DFT-PBEsol gives polar orthorhombic (Pca21) HfO2 with Be on 3.12% of the cation sites and compensating vacancies on 1.56% of the O sites ((001) film at -2% biaxial strain, one quasi-random Hf31BeO63 cell, single domain, axis 1 the long one and 3 along the polarization as counted from fluorite) (remark: not checked against measurements) a piezoelectric constant e33 of -1.10 C/m², a piezoelectric constant e31 of -0.80 C/m², a piezoelectric constant e32 of -1.56 C/m², a piezoelectric constant e15 of 0.08 C/m² and a piezoelectric constant e24 of 0.81 C/m².
DFT (r2SCAN) predicts that polar orthorhombic (Pca2_1) Hf0.5Zr0.5O2, La on 6.25% of cation sites, Sc on 6.25% of cation sites, compensating O vacancies on 3.12% of O sites (no applied stress, random alloy modelled by one Hf14Zr14La2Sc2O62 SQS, single-domain, axis convention: 1 the longest axis, 3 parallel to P on the fluorite-referenced branch) (remark: not checked against measurements; the polar phase is strongly distorted) has a piezoelectric constant e33 of -0.56 C/m², a piezoelectric constant e31 of -0.08 C/m², a piezoelectric constant e32 of -0.95 C/m², a piezoelectric constant e15 of 0.16 C/m² and a piezoelectric constant e24 of 0.78 C/m².
r²SCAN+rVV10 gives polar orthorhombic (Pca21) Hf0.5Zr0.5O2 with La on 6.25% of the cation sites and Ta on 6.25% of the cation sites ((001) film at 0% biaxial strain, one quasi-random Hf14Zr14La2Ta2O64 cell, single domain, axis 1 the long one and 3 along the polarization as counted from fluorite) (remark: not checked against measurements) a piezoelectric constant e33 of -1.69 C/m², a piezoelectric constant e31 of -1.89 C/m², a piezoelectric constant e32 of -1.62 C/m², a piezoelectric constant e15 of -0.27 C/m² and a piezoelectric constant e24 of 0.72 C/m².
DFT (LDA) predicts that w-AlN with 6.25% Hf and 2.08% compensating vacancies on the cation sublattice ((0001) thin film under -2% biaxial strain, one quasirandom Al44Hf3N48 supercell, monodomain state) (remark: not checked against measurements) has a piezoelectric constant e33 of 1.41 C/m², a piezoelectric constant e31 of -0.72 C/m², a piezoelectric constant e15 of -0.52 C/m² and an e31,f of -1.17 C/m².
DFT (LDA) predicts that magnesium-doped wurtzite ZnO (75% of cation sites) (cell and ions relaxed to zero stress, one Mg36Zn12O48 SQS cell, single ferroelectric domain) (remark: not checked against measurements) has a piezoelectric constant e33 of 1.79 C/m², a piezoelectric constant e31 of -0.71 C/m², a piezoelectric constant e15 of -0.44 C/m² and an e31,f of -1.96 C/m².
DFT-PBEsol gives magnesium-doped wurtzite ZnO (50% of cation sites) (cell and ions relaxed to zero stress, one Zn24Mg24O48 SQS cell, single ferroelectric domain) (remark: not checked against measurements) a piezoelectric constant e33 of 1.48 C/m², a piezoelectric constant e31 of -0.64 C/m², a piezoelectric constant e15 of -0.45 C/m² and an e31,f of -1.49 C/m².
r²SCAN+rVV10 gives scandium-doped wurtzite GaN (25% of cation sites) ((0001) thin film under +3% biaxial strain, one quasirandom Ga36Sc12N48 supercell, monodomain state) (remark: not checked against measurements) a piezoelectric constant e33 of 2.37 C/m², a piezoelectric constant e31 of -0.33 C/m², a piezoelectric constant e15 of -0.11 C/m² and an e31,f of -1.55 C/m².
r²SCAN+rVV10 predicts that wurtzite GaN with In on 33.3% of the cation sites ((0001) film at -3% biaxial strain, one quasi-random Ga32In16N48 cell, single domain) (remark: not checked against measurements) has a piezoelectric constant e33 of 0.61 C/m², a piezoelectric constant e31 of -0.78 C/m², a piezoelectric constant e15 of -0.54 C/m² and an e31,f of -0.96 C/m².
DFT-PBEsol predicts that wurtzite AlN with B on 4.17% of the cation sites and Lu on 4.17% of the cation sites (stress-free, one quasi-random Al44B2Lu2N48 cell, single domain) (remark: not checked against measurements) has a piezoelectric constant e33 of 1.60 C/m², a piezoelectric constant e31 of -0.62 C/m², a piezoelectric constant e15 of -0.33 C/m² and an e31,f of -1.15 C/m².
DFT-PBEsol gives polar orthorhombic Hf0.5Zr0.5O2 (space group Pca2₁) (no applied stress, random alloy modelled by one Hf16Zr16O64 SQS, single-domain, axis convention: 1 the longest axis, 3 parallel to P on the fluorite-referenced branch) (remark: not checked against measurements) a piezoelectric constant e33 of -1.44 C/m², a piezoelectric constant e31 of -1.54 C/m², a piezoelectric constant e32 of -1.58 C/m², a piezoelectric constant e15 of -0.24 C/m² and a piezoelectric constant e24 of 0.73 C/m².
r²SCAN+rVV10 predicts that w-Zn0.67Mg0.33O with 8.33% La and 4.17% compensating vacancies on the cation sublattice (cell and ions relaxed to zero stress, one Zn26Mg16La4O48 SQS cell, single ferroelectric domain) (remark: not checked against measurements) has a piezoelectric constant e33 of 1.50 C/m², a piezoelectric constant e31 of -0.67 C/m², a piezoelectric constant e15 of -0.87 C/m² and an e31,f of -1.51 C/m².
DFT-PBEsol gives (Zn, Si)-codoped w-Al0.75Sc0.25N with Zn on 8.33% and Si on 8.33% of cation sites (cell and ions relaxed to zero stress, one Al28Sc12Si4Zn4N48 SQS cell, single ferroelectric domain) (remark: not checked against measurements) a piezoelectric constant e33 of 2.24 C/m², a piezoelectric constant e31 of -0.71 C/m², a piezoelectric constant e15 of -0.31 C/m² and an e31,f of -1.91 C/m².
DFT-PBEsol gives wurtzite-type AlN (monodomain (0001) layer at a biaxial strain of +1%) (remark: not checked against measurements) a piezoelectric constant e33 of 1.78 C/m², a piezoelectric constant e31 of -0.59 C/m², a piezoelectric constant e15 of -0.28 C/m² and an e31,f of -1.17 C/m².
r²SCAN+rVV10 gives (Mg, Ti)-codoped w-AlN with Mg on 16.7% and Ti on 16.7% of cation sites ((0001) thin film under +3% biaxial strain, one quasirandom Al32Mg8Ti8N48 supercell, monodomain state) (remark: not checked against measurements; functionals disagree widely) a piezoelectric constant e33 of 3.12 C/m².
DFT (r2SCAN) predicts that polar orthorhombic (Pca2_1) ZrO2, La on 6.25% of cation sites, Si on 3.12% of cation sites, compensating O vacancies on 1.56% of O sites (no applied stress, random alloy modelled by one Zr29La2SiO63 SQS, single-domain, axis convention: 1 the longest axis, 3 parallel to P on the fluorite-referenced branch) (remark: not checked against measurements; the polar phase is strongly distorted) has a piezoelectric constant e33 of -1.17 C/m², a piezoelectric constant e31 of -1.55 C/m², a piezoelectric constant e32 of -1.76 C/m², a piezoelectric constant e15 of 0.56 C/m² and a piezoelectric constant e24 of 1.40 C/m².
hybrid DFT (HSE06) predicts that polar orthorhombic Hf0.5Zr0.5O2 (space group 29) with cation-site Sb at 12.5% and compensating O vacancies on 3.12% of the O sublattice (no applied stress, random alloy modelled by one Hf14Zr14Sb4O62 SQS, single-domain, axis convention: 1 the longest axis, 3 parallel to P on the fluorite-referenced branch) (remark: not checked against measurements; functionals disagree widely) has a piezoelectric constant e33 of -3.02 C/m².
DFT-PBEsol gives (Li, B)-codoped w-ZnO with Li on 16.7% and B on 16.7% of cation sites (cell and ions relaxed to zero stress, one Zn32Li8B8O48 SQS cell, single ferroelectric domain) (remark: not checked against measurements) a piezoelectric constant e33 of 1.20 C/m², a piezoelectric constant e31 of -0.42 C/m², a piezoelectric constant e15 of -0.31 C/m² and an e31,f of -0.98 C/m².
hybrid DFT (HSE06) gives polar orthorhombic ZrO2 (space group 29) with cation-site Ni at 3.12% and compensating O vacancies on 1.56% of the O sublattice (no applied stress, random alloy modelled by one Zr31NiO63 SQS, single-domain, axis convention: 1 the longest axis, 3 parallel to P on the fluorite-referenced branch) (remark: not checked against measurements) a piezoelectric constant e33 of -1.23 C/m², a piezoelectric constant e31 of -1.80 C/m², a piezoelectric constant e32 of -1.66 C/m², a piezoelectric constant e15 of -0.29 C/m² and a piezoelectric constant e24 of 0.62 C/m².
DFT-PBEsol gives scandium-doped wurtzite AlN (41.7% of cation sites) ((0001) thin film under +3% biaxial strain, one quasirandom Al28Sc20N48 supercell, monodomain state) (remark: not checked against measurements; functionals disagree widely) a piezoelectric constant e33 of 6.19 C/m².
hybrid DFT (HSE06) predicts that boron-doped wurtzite Ga0.75Sc0.25N (4.17% of cation sites) (cell and ions relaxed to zero stress, one Ga34Sc12B2N48 SQS cell, single ferroelectric domain) (remark: not checked against measurements) has a piezoelectric constant e33 of 1.42 C/m², a piezoelectric constant e31 of -0.48 C/m², a piezoelectric constant e15 of -0.22 C/m² and an e31,f of -1.10 C/m².
DFT-PBEsol gives polar orthorhombic (Pca21) HfO2 with Sn on 6.25% of the cation sites ((111) film at -2% biaxial strain, one quasi-random Hf30Sn2O64 cell, single domain, axis 1 the long one and 3 along the polarization as counted from fluorite) (remark: not checked against measurements) a piezoelectric constant e33 of -1.75 C/m², a piezoelectric constant e31 of -1.34 C/m², a piezoelectric constant e32 of -1.48 C/m², a piezoelectric constant e15 of -0.15 C/m² and a piezoelectric constant e24 of 0.67 C/m².
DFT-PBEsol predicts that Si,Ti-codoped polar orthorhombic HfO2 (Pca2₁) with 3.12% Si and 3.12% Ti on the cation sites (no applied stress, random alloy modelled by one Hf30SiTiO64 SQS, single-domain, axis convention: 1 the longest axis, 3 parallel to P on the fluorite-referenced branch) (remark: not checked against measurements) has a piezoelectric constant e33 of -1.68 C/m², a piezoelectric constant e31 of -2.67 C/m², a piezoelectric constant e32 of -1.80 C/m², a piezoelectric constant e15 of -0.60 C/m² and a piezoelectric constant e24 of 0.96 C/m².
DFT (r2SCAN) gives Ca,Ta-codoped polar orthorhombic ZrO2 (Pca2₁) with 3.12% Ca and 6.25% Ta on the cation sites (no applied stress, random alloy modelled by one Zr29Ta2CaO64 SQS, single-domain, axis convention: 1 the longest axis, 3 parallel to P on the fluorite-referenced branch) (remark: not checked against measurements) a piezoelectric constant e33 of -1.45 C/m², a piezoelectric constant e31 of -2.07 C/m², a piezoelectric constant e32 of -1.87 C/m², a piezoelectric constant e15 of -0.30 C/m² and a piezoelectric constant e24 of 0.77 C/m².
hybrid DFT (HSE06) predicts that polar orthorhombic (Pca21) ZrO2 with Cr on 12.5% of the cation sites and compensating vacancies on 3.12% of the O sites (stress-free, one quasi-random Zr28Cr4O62 cell, single domain, axis 1 the long one and 3 along the polarization as counted from fluorite) (remark: not checked against measurements) has a piezoelectric constant e33 of -1.04 C/m², a piezoelectric constant e31 of -1.17 C/m², a piezoelectric constant e32 of -1.32 C/m², a piezoelectric constant e15 of -0.14 C/m² and a piezoelectric constant e24 of 0.58 C/m².
DFT (r2SCAN) gives wurtzite Al0.75Sc0.25N with Zn on 6.25% of the cation sites and compensating vacancies on 2.08% of the N sites (stress-free, one quasi-random Al33Sc12Zn3N47 cell, single domain) (remark: not checked against measurements) a piezoelectric constant e33 of 1.96 C/m², a piezoelectric constant e31 of -0.60 C/m², a piezoelectric constant e15 of -0.28 C/m² and an e31,f of -1.56 C/m².
DFT (r2SCAN) predicts that polar orthorhombic (Pca21) ZrO2 with La on 6.25% of the cation sites, Y on 6.25% of the cation sites and compensating vacancies on 3.12% of the O sites (stress-free, one quasi-random Zr28La2Y2O62 cell, single domain, axis 1 the long one and 3 along the polarization as counted from fluorite) (remark: not checked against measurements; the polar phase is strongly distorted; functionals disagree widely) has a piezoelectric constant e33 of -0.33 C/m².
r²SCAN+rVV10 gives (B, Gd)-codoped w-AlN with B on 8.33% and Gd on 8.33% of cation sites (cell and ions relaxed to zero stress, one Al40B4Gd4N48 SQS cell, single ferroelectric domain) (remark: not checked against measurements) a piezoelectric constant e33 of 1.70 C/m², a piezoelectric constant e31 of -0.45 C/m², a piezoelectric constant e15 of -0.33 C/m² and an e31,f of -1.07 C/m².
DFT-PBEsol gives (Mg, Nb)-codoped w-GaN with Mg on 33.3% and Nb on 16.7% of cation sites (cell and ions relaxed to zero stress, one Ga24Mg16Nb8N48 SQS cell, single ferroelectric domain) (remark: not checked against measurements) a piezoelectric constant e33 of 1.78 C/m², a piezoelectric constant e31 of -0.43 C/m², a piezoelectric constant e15 of -0.20 C/m² and an e31,f of -1.34 C/m².
DFT-PBEsol gives gadolinium-doped wurtzite Al0.67Sc0.33N (4.17% of cation sites) (cell and ions relaxed to zero stress, one Al30Sc16Gd2N48 SQS cell, single ferroelectric domain) (remark: not checked against measurements) a piezoelectric constant e33 of 2.76 C/m², a piezoelectric constant e31 of -0.77 C/m², a piezoelectric constant e15 of -0.26 C/m² and an e31,f of -2.83 C/m².
DFT (r2SCAN) gives polar orthorhombic HfO2 (space group 29) with cation-site Ca at 6.25% and compensating O vacancies on 3.12% of the O sublattice (no applied stress, random alloy modelled by one Hf30Ca2O62 SQS, single-domain, axis convention: 1 the longest axis, 3 parallel to P on the fluorite-referenced branch) (remark: not checked against measurements) a piezoelectric constant e33 of -1.06 C/m², a piezoelectric constant e31 of -1.38 C/m², a piezoelectric constant e32 of -1.41 C/m², a piezoelectric constant e15 of -0.25 C/m² and a piezoelectric constant e24 of 0.51 C/m².
DFT (LDA) predicts that lanthanum-doped wurtzite Al0.67Sc0.33N (16.7% of cation sites) ((0001) thin film under -3% biaxial strain, one quasirandom Al24Sc16La8N48 supercell, monodomain state) (remark: not checked against measurements) has a piezoelectric constant e33 of 1.74 C/m², a piezoelectric constant e31 of -0.92 C/m², a piezoelectric constant e15 of -0.92 C/m² and an e31,f of -1.87 C/m².
hybrid DFT (HSE06) gives Ge,Ti-codoped polar orthorhombic ZrO2 (Pca2₁) with 3.12% Ge and 3.12% Ti on the cation sites (no applied stress, random alloy modelled by one Zr30GeTiO64 SQS, single-domain, axis convention: 1 the longest axis, 3 parallel to P on the fluorite-referenced branch) (remark: not checked against measurements) a piezoelectric constant e33 of -1.69 C/m², a piezoelectric constant e31 of -2.87 C/m², a piezoelectric constant e32 of -2.09 C/m², a piezoelectric constant e15 of -0.54 C/m² and a piezoelectric constant e24 of 0.79 C/m².